Calculated properties

[PBEsol] MgPb, (100) film, about 11 Å thick (on the ordered crystal's own axes), with Zn for the outermost Mg: theoretical bandgap = 0.0 eV
[r2SCAN0] Hf₂TiSi₃O₁₂ (space group P2): theoretical bandgap = 7.3 eV
[PBEsol] LiAg2Br3 (space group Cmmm): theoretical bandgap = 0.7 eV
[HSEsol] In2AlP2As (space group P3m1): theoretical bandgap = 1.4 eV